First-principles data

HSE06 (partly with r²SCAN force constants) + Boltzmann transport (3- and 4-phonon and isotope scattering) gives AlSb (F-43m) (300 K, relaxation-time approximation) a phonon mean free path (below which 10% of the heat is carried) of 75 nm, a phonon mean free path (below which 50% of the heat is carried) of 370 nm and a phonon mean free path (below which 90% of the heat is carried) of 2500 nm.
r²SCAN + Boltzmann transport (3- and 4-phonon and isotope scattering) predicts that MgO (Fm-3m) (300 K, relaxation-time approximation) has a phonon mean free path (below which 10% of the heat is carried) of 6.6 nm, a phonon mean free path (below which 50% of the heat is carried) of 39 nm and a phonon mean free path (below which 90% of the heat is carried) of 1800 nm.
HSE06 (partly with r²SCAN force constants) + Boltzmann transport (3- and 4-phonon and isotope scattering) predicts that β-trisilicon tetranitride (calculated under the RTA at a temperature of 300 K) (remark: this method makes the pure crystal's conductivity far too high) has a phonon mean free path (below which 10% of the heat is carried) of 42 nm, a phonon mean free path (below which 50% of the heat is carried) of 260 nm and a phonon mean free path (below which 90% of the heat is carried) of 1800 nm.
PBEsol (partly with r²SCAN force constants) + Boltzmann transport (3- and 4-phonon and isotope scattering) predicts that aluminium arsenide (AlAs) (calculated under the RTA at a temperature of 300 K) has a phonon mean free path (below which 10% of the heat is carried) of 51 nm, a phonon mean free path (below which 50% of the heat is carried) of 300 nm and a phonon mean free path (below which 90% of the heat is carried) of 2500 nm.
PBEsol (partly with r²SCAN force constants) + Boltzmann transport (3- and 4-phonon and isotope scattering) gives zinc-blende BP (F-43m) (300 K, relaxation-time approximation) a phonon mean free path (below which 10% of the heat is carried) of 81 nm, a phonon mean free path (below which 50% of the heat is carried) of 640 nm and a phonon mean free path (below which 90% of the heat is carried) of 6000 nm.
r²SCAN + Boltzmann transport (3- and 4-phonon and isotope scattering) gives wurtzite InN (P63mc) (300 K, relaxation-time approximation) a phonon mean free path (below which 10% of the heat is carried) of 54 nm, a phonon mean free path (below which 50% of the heat is carried) of 280 nm and a phonon mean free path (below which 90% of the heat is carried) of 3500 nm.
HSE06 (partly with r²SCAN force constants) + Boltzmann transport (3- and 4-phonon and isotope scattering) predicts that aluminium nitride (AlN) (calculated under the RTA at a temperature of 300 K) has a phonon mean free path (below which 10% of the heat is carried) of 45 nm, a phonon mean free path (below which 50% of the heat is carried) of 280 nm and a phonon mean free path (below which 90% of the heat is carried) of 4700 nm.
r²SCAN + Boltzmann transport (3- and 4-phonon and isotope scattering) gives zinc telluride (ZnTe) (calculated under the RTA at a temperature of 300 K) a phonon mean free path (below which 10% of the heat is carried) of 20 nm, a phonon mean free path (below which 50% of the heat is carried) of 370 nm and a phonon mean free path (below which 90% of the heat is carried) of 1700 nm.